Calculated properties

According to G0W0@ωB97X-D3(BJ)//ωB97X-D3(BJ), gaseous AlMe3(OMe2) (name: (dimethyl ether)trimethylaluminium) has an E_B of occupied level 1 (numbered from the HOMO, degenerate levels grouped) of 9.3 eV.

According to G0W0@ωB97X-D3(BJ)//ωB97X-D3(BJ), gaseous As(SiH3) (name: (silyl)arsenic) (remark: not checked against measurements) has an E_B of occupied level 1 (numbered from the HOMO, degenerate levels grouped) of 9.4 eV, an E_B of occupied level 2 (numbered from the HOMO, degenerate levels grouped) of 9.9 eV, an E_B of occupied level 3 (numbered from the HOMO, degenerate levels grouped) of 10.6 eV, an E_B of occupied level 4 (numbered from the HOMO, degenerate levels grouped) of 12.8 eV, an E_B of occupied level 5 (numbered from the HOMO, degenerate levels grouped) of 16.3 eV and an E_B of occupied level 6 (numbered from the HOMO, degenerate levels grouped) of 17.3 eV.

According to G0W0@ωB97X-D3(BJ)//ωB97X-D3(BJ), gaseous WS2 (name: tungsten disulfide) (remark: not checked against measurements; a ground state's spin is unsure) has an E_B of occupied level 1 (numbered from the HOMO, degenerate levels grouped) of 8.2 eV, an E_B of occupied level 2 (numbered from the HOMO, degenerate levels grouped) of 9.3 eV, an E_B of occupied level 3 (numbered from the HOMO, degenerate levels grouped) of 9.5 eV, an E_B of occupied level 4 (numbered from the HOMO, degenerate levels grouped) of 10.2 eV, an E_B of occupied level 5 (numbered from the HOMO, degenerate levels grouped) of 10.7 eV and an E_B of occupied level 6 (numbered from the HOMO, degenerate levels grouped) of 10.8 eV.

At the G0W0@ωB97X-D3(BJ)//ωB97X-D3(BJ) level, gaseous WMe3 (name: trimethyltungsten) (remark: not checked against measurements) shows an E_B of occupied level 1 (numbered from the HOMO, degenerate levels grouped) of 7.3 eV, an E_B of occupied level 2 (numbered from the HOMO, degenerate levels grouped) of 7.8 eV, an E_B of occupied level 3 (numbered from the HOMO, degenerate levels grouped) of 9.9 eV, an E_B of occupied level 4 (numbered from the HOMO, degenerate levels grouped) of 10.2 eV, an E_B of occupied level 5 (numbered from the HOMO, degenerate levels grouped) of 11.0 eV and an E_B of occupied level 6 (numbered from the HOMO, degenerate levels grouped) of 11.3 eV.